Computed values

compound	space group	case	theory	remark	result
TlAu3O6	C2/m, #12	Mn on the Au site (site 2 of 2), sublattice concentration 1/9	AK13	-	net spin magnetic moment per cell 4.001 Bohr magnetons; highest spin magnetic moment among all atomic sites 3.778 Bohr magnetons
ZnN2H4Te	P21, #4	neutral vacancy on the H sublattice (site 3 of 4), 32-atom simulation cell	r2SCAN	-	net spin magnetic moment per cell 1 Bohr magnetons
VWMoMn	F-43m	neutral V-on-Mn antisite, 32-atom cell	r2SCAN	doubtful: the moment doesn't fit the electron count, so bands are partly filled on this k-mesh	net spin magnetic moment per cell 2.889 Bohr magnetons; highest spin magnetic moment among all atomic sites 1.990 Bohr magnetons
CaRuO4	I41	neutral O vacancy, 24-atom cell	PBEsol	-	net spin magnetic moment per cell 0.000 Bohr magnetons; highest spin magnetic moment among all atomic sites 0.806 Bohr magnetons
Na2HOBr	P21/m, #11	neutral vacancy on the Br sublattice, 30-atom simulation cell	GAM	-	net spin magnetic moment per cell 0.983 Bohr magnetons; highest spin magnetic moment among all atomic sites 0.012 Bohr magnetons
Ti2WCo	P4/mmm, #123	neutral vacancy on the Co sublattice, 32-atom simulation cell	r2SCAN+rVV10	doubtful	net spin magnetic moment per cell 1.372 Bohr magnetons
SnSi2N4	Cc, #9	C on the N site (site 2 of 4), sublattice concentration 1/16	vdW-DF-cx	-	net spin magnetic moment per cell 1 Bohr magnetons; highest spin magnetic moment among all atomic sites 0.516 Bohr magnetons
stannite Cu2HgGeS4	I-42m	Mo substituting for Hg, 1 in 4	r2SCAN+D3(BJ)	doubtful: the moment doesn't fit the electron count, so bands are partly filled on this k-mesh	net spin magnetic moment per cell 1.845 Bohr magnetons; highest spin magnetic moment among all atomic sites 0.952 Bohr magnetons